DFT results

- tetragonal LaRh₂In in P4/mmm, tetragonal: DFT-r2SCAN 450 nm reflectance 41 %, 550 nm reflectance 48 %, 633 nm reflectance 54 %, 650 nm reflectance 56 %
- Y3Cu4Ge4 in Immm: DFT-r2SCAN L* 70, a* value 7, colour coordinate b* 4, chroma (C*ab) 8
- tetragonal SrCa₂AlO in P4/mmm, tetragonal: DFT-r2SCAN Fermi-level DOS projected onto Sr 4d orbitals (per eV per Sr atom) 0.69, Fermi-level DOS projected onto Ca 3d orbitals (per eV per Ca atom) 0.28, Fermi-level DOS projected onto Al 3p orbitals (per eV per Al atom) 1.21, Fermi-level DOS projected onto O 2p orbitals (per eV per O atom) 0.008
- orthorhombic Ba₄PdPt₃ in Pmm2, orthorhombic: DFT-r2SCAN single-crystal elastic constant C11 64.1 GPa, single-crystal elastic constant C12 32.0 GPa, single-crystal elastic constant C13 31.5 GPa, single-crystal elastic constant C22 63.2 GPa, single-crystal elastic constant C23 36.6 GPa, single-crystal elastic constant C33 60.2 GPa
- tetragonal Ti₂Ni₉Ga in P4/mmm, tetragonal: DFT-r2SCAN shortest Ni–Ga distance 2.50 Å, Ni–Ni nearest-neighbor distance 2.50 Å, shortest Ti–Ni distance 2.50 Å
- tetragonal EuSb₂O₄Cl in P4/mmm, tetragonal: DFT-r2SCAN electron effective mass 8.30 m_0
- tetragonal ScZr₁₂In₃ in P4/mmm, tetragonal: DFT-r2SCAN Vzz(Sc) -1.19 ×10²¹ V/m², scandium electric field gradient (EFG) asymmetry parameter 0.00, magnitude of the Sc quadrupole coupling constant 6.34 MHz, highest NQR transition frequency for Sc 1.36 MHz
- orthorhombic BiCrO₃: r2SCAN+U 2p orbital population per O atom (occupied states) 5.0, barycentre of the filled part of the O 2p band referenced to the valence band edge Ev -3.58 eV
- monoclinic LiBaNpO₅ in C2/c, monoclinic: r2SCAN+SOC SOC-induced valence-band spin splitting 0.00 meV, spin-splitting coefficient αVB 0.00 eV Å, conduction-electron spin splitting 0.00 meV, spin-splitting strength α in the conduction band 0.00 eV Å
- tetragonal In₂MoO₆ in P4₂/mnm, tetragonal: DFT-r2SCAN Vzz(In) 3.77 ×10²¹ V/m², indium electric field gradient (EFG) asymmetry parameter 0.72, magnitude of the In quadrupole coupling constant 70.4 MHz, highest NQR transition frequency for In 11.2 MHz, Vzz(Mo) 4.19 ×10²¹ V/m², molybdenum electric field gradient (EFG) asymmetry parameter 0.05
- rhombohedral Mn₃Sn₂ in R-3m, rhombohedral: DFT-r2SCAN 3d orbital population per Mn atom (occupied states) 5.7, Mn 3d-band center vs. EF (occupied states) -2.96 eV, 5s orbital population per Sn atom (occupied states) 1.6, Sn 5s-band center vs. EF (occupied states) -7.73 eV, 5p orbital population per Sn atom (occupied states) 3.1, Sn 5p-band center vs. EF (occupied states) -3.13 eV
- orthorhombic BaScZn₁₀ in Pmmm, orthorhombic: DFT-r2SCAN Fermi-level DOS projected onto Ba 5d orbitals (per eV per Ba atom) 0.77, Fermi-level DOS projected onto Sc 3d orbitals (per eV per Sc atom) 1.00, Fermi-level DOS projected onto Zn 3d orbitals (per eV per Zn atom) 0.006
- monoclinic Na₃Ca₂MoO₆ in C2/m, monoclinic: r2SCAN+U Vzz(Ca) 2.69 ×10²¹ V/m², calcium electric field gradient (EFG) asymmetry parameter 0.13, magnitude of the Ca quadrupole coupling constant 2.66 MHz, highest NQR transition frequency for Ca 0.568 MHz, Vzz(Mo) 4.62 ×10²¹ V/m², molybdenum electric field gradient (EFG) asymmetry parameter 0.02
- tetragonal TiCu₂Au₃ in P4/mmm, tetragonal: DFT-r2SCAN density of electronic states at εF 0.46 per eV per atom
- monoclinic AgCdInSe₃ in Cm, monoclinic: r2SCAN+rVV10 4d orbital population per Ag atom (occupied states) 9.8, barycentre of the filled part of the Ag 4d band referenced to the valence band edge Ev -3.31 eV, 4d orbital population per Cd atom (occupied states) 10, barycentre of the filled part of the Cd 4d band referenced to the valence band edge Ev -8.57 eV, 5s orbital population per In atom (occupied states) 1.0, barycentre of the filled part of the In 5s band referenced to the valence band edge Ev -6.63 eV
- ScAg2Ga in F-43m: DFT-r2SCAN wavelength of the reflectance dip 420 nm, dip reflectance 34 %
- orthorhombic ScCuB₄ in Pbam, orthorhombic: DFT-r2SCAN computed band-gap energy 0.00 eV
- orthorhombic SrCaAuSi₃ in Fmmm, orthorhombic: DFT-r2SCAN average volume of strontium atoms by Bader partitioning 18.6 Å³, average volume of calcium atoms by Bader partitioning 14.7 Å³, average volume of gold atoms by Bader partitioning 30.7 Å³, average volume of silicon atoms by Bader partitioning 23.6 Å³
- orthorhombic LiMgRhO₄ in Imma, orthorhombic: DFT-r2SCAN energy separation to the next valence band of the same spin 0.00 eV
- orthorhombic NiRh₂S₄ in Imma, orthorhombic: DFT-r2SCAN magnetic moment per atom 0.00 μ_B/atom
- FeCuZn4 in C2/m: DFT-r2SCAN magnetic moment per atom 0.00 μ_B/atom
- tetragonal Cd(BH₄)₂ in P4₂nm, tetragonal: DFT-r2SCAN electron effective mass 0.43 m_0
- tetragonal Sc₄SnSe₃ in I4/mmm, tetragonal: DFT-r2SCAN bulk elastic modulus 79 GPa
- Sr3GaN3 in R3m: DFT-r2SCAN mh* (ab plane) 5.8 m_0, hole effective mass along the c axis 5.0 m_0
- kroehnkite Na₂Cu(SO₄)₂·2H₂O: DFT-r2SCAN energy above the ground-state hull 0.0 meV atom⁻¹, cohesive energy (E_coh) 4.08 eV per atom, mass density 2.94 g/cm^3; vs measured: density = 2.9 g/cm³ (kroehnkite)
- Sr2CaNi7B2 in R-3m: DFT-r2SCAN energy width ΔE of the hyperbolic window 0.00 eV, average interband ε₂ between 800 and 2500 nm 43
- tetragonal BaPt₂ZnGa in I-4m2, tetragonal: DFT-r2SCAN plasma frequency ωp 5.01 eV, RMS Fermi velocity 6.76 ×10⁵ m/s, figure of merit ρ0λ 13.9 ×10⁻¹⁶ Ω m², lowest free-carrier plasma energy 4.43 eV, max. plasma freq. 5.27 eV, ρλ product along the best axis 12.5 ×10⁻¹⁶ Ω m²
- cubic Ti₂TaMo in F-43m, cubic: DFT-r2SCAN unscreened Drude plasma frequency ħω_p 6.16 eV, lowest-energy plasmon 10.16 eV, −ε1/ε2 at 633 nm 0.04, solar absorptance at zero transmittance 40 %, visible light transmission (VLT) through a 10 nm film 24 %, average interband ε₂ between 800 and 2500 nm 29
- tetragonal BaCrCuAs₂ in I-4m2, tetragonal: DFT-r2SCAN μ_0M_s 0.32 T, spin polarization at the Fermi level 100 %
- rhombohedral Ba₃LaInS₆ in R-3c, rhombohedral: r2SCAN+rVV10 B/G 1.77, longitudinal acoustic velocity 4.44 km/s, transverse acoustic velocity 2.52 km/s, mean sound velocity vm 2.80 km/s, T_Debye 277 K, κ_min 0.58 W/(m K)
- monoclinic Au₅Sb in C2/m, monoclinic: DFT-r2SCAN real part of the dielectric constant at a wavelength of 633 nm -16, imaginary part of the dielectric constant at a wavelength of 633 nm 23
- Pb3TiO5 in P21: DFT-r2SCAN electron effective mass 1.10 m_0